DFT results

With r²SCAN ΔSCF on r²SCAN+rVV10 geometries, we obtain for a Se atom (bonded to 2 H, and to Co of the surface) of intact adsorbed H2Se on (111)-oriented CoSi2 with a bare surface ending in the atomic planes Si, Co, Si (adsorption density 0.91 nm⁻²) (remark: its lab check passed, but had no case like this; its calibration, in a metal, may not carry over; at best metastable, as a reacted form is lower) a core-level Se 3d5/2 binding energy (from the Fermi level, calibrated to one measured line) of 56.12 eV.
With r²SCAN ΔSCF on r²SCAN+rVV10 geometries, we obtain for a Se atom (bonded to 3 Ru of the surface) of reacted H2Se (split into Se (on Ru) and 2 × H (on Ru)) on bare Ru(0001) (coverage 0.99 per nm²) (remark: its lab check passed, but had no case like this; its calibration, in a metal, may not carry over; other products may be lower) a core-level Se 3d5/2 binding energy (from the Fermi level, calibrated to one measured line) of 53.86 eV.